Computed values

According to AMSET in r²SCAN with spin-orbit coupling, 1T-SnSe2 (temperature: 300, carriers: holes, doping: 20) has a Seebeck coefficient with 10²⁰ holes per cm³ at 300 K by AMSET of 223 μV/K.
According to DFT-r2SCAN, Sc6Sb2TeI6 (P-3m1) has a ρ_calc of 4.90 g/cm^3, an energy above the convex hull of competing phases of 4 meV/atom, an E_coh per atom of 3.90 eV/atom and a DOS(EF) of 0.45 per eV per atom.
According to rev-vdW-DF2, trigonal Sn2Se3 (No. 164) has a ρ_calc of 5.98 g/cm^3, an energy above the convex hull of competing phases of 0 meV/atom and a DOS(EF) of 0.40 per eV per atom.
At the r²SCAN+rVV10 level, Ga4SnSb2Se (I-42m) shows a bulk modulus B of 53 GPa.
According to DFT-r2SCAN, the (210) surface of Rh2Sb (Fm-3m) has a surface energy γ of 1.41 J/m².
At the Boltzmann equation in PET-MAD, on a structure that the potential relaxed and DFT didn't level, orthorhombic Ga3CaNaP4 (No. 25) (temperature: 300) shows a mean phonon thermal conductivity κph at 300 K from the Peierls-Boltzmann equation with a learned interatomic potential of 7.39 W/m·K, a largest eigenvalue of the κl tensor at 300 K (MLIP + BTE) of 9.25 W/m·K, a lattice thermal conductivity along the least conductive direction at 300 K (BTE, machine-learned potential) of 4.51 W/m·K, a highest-to-lowest directional ratio of lattice thermal conductivity κl at 300 K obtained by solving the BTE with a machine learning potential (MLP) of 2.05, an isotropic average of κl at 300 K in the absence of isotopic disorder (MLFF-based Boltzmann transport calculation) of 7.47 W/m·K and a MLIP-predicted mean relative line width of the phonon modes at 300 K from the Peierls-Boltzmann equation of 1.18 %.
According to r²SCAN+rVV10, for the best-conducting or the mean polarisation, tetragonal BiSn2Li5 (No. 123) (remark: above a zero of ε1 at 2.86 eV that is too damped to count) has an energy of the lowest-lying plasmon mode for the most conducting or the mean polarization of 12.78 eV.
According to r²SCAN+rVV10, triclinic K11InP4O16 (No. 1) has a volume of 16.0 Å3/atom.